Computed values

Sm2Te4O11 (C2/c) by DFT (r2SCAN) => formation energy -1.98 eV per atom
CuGa2Se4 (P-42m) by DFT (r2SCAN) => formation energy -0.54 eV per atom
CuRuLa2N (P4/mmm) by DFT (r2SCAN) => formation energy -0.61 eV per atom
SnBa2 (Pnma) by DFT (r2SCAN) => formation energy -0.77 eV per atom
C23H40N2O5 (P1) by r2SCAN+rVV10 => formation energy -0.27 eV per atom
ScNaGe2O6 pyroxene by DFT (r2SCAN) => formation energy -2.43 eV per atom
Ga3Ti4Sc2C3 (C2/c) by DFT (r2SCAN) => formation energy -0.84 eV per atom
Sr4SbS2 (Cmcm) by r2SCAN+rVV10 => formation energy -1.82 eV per atom
Au2Ag2Pd (P-1) by DFT (r2SCAN) => formation energy -0.10 eV per atom
Ni2ThLa (P21/m) by DFT (r2SCAN) => formation energy -0.35 eV per atom
SnCu2Ca5 (I4/mcm) by DFT (r2SCAN) => formation energy -0.33 eV per atom
BiRuSb (P21/c) by DFT (r2SCAN) => formation energy -0.10 eV per atom
CaSb2 (Pnma) by r2SCAN+rVV10 => formation energy -0.73 eV per atom
Cu2BiYSr2O7 (Ima2) by r2SCAN+U => formation energy -2.24 eV per atom
Pt3Ca5 (P63/mcm) by DFT (r2SCAN) => formation energy -0.85 eV per atom
Y4MnOS6 (P63mc) by DFT (r2SCAN) => formation energy -2.37 eV per atom
NaAg2TeCl8 (P2/m) by r2SCAN+rVV10 => formation energy -0.91 eV per atom
CrPtNiO6 (P-31c) by r2SCAN+U => formation energy -1.11 eV per atom
Ga3PdSc6 (P21/m) by DFT (r2SCAN) => formation energy -0.57 eV per atom
GaNiLaN (P4/nmm) by DFT (r2SCAN) => formation energy -0.92 eV per atom
MgCoSn2V3P6O24 (P1) by r2SCAN+U => formation energy -2.38 eV per atom
Ba4As2Se (Fd-3m) by r2SCAN+rVV10 => formation energy -1.52 eV per atom
Ni2ZnAl (Fm-3m) by DFT (r2SCAN) => formation energy -0.46 eV per atom
Au2MnF8 (P-1) by r2SCAN+U+rVV10 => formation energy -1.63 eV per atom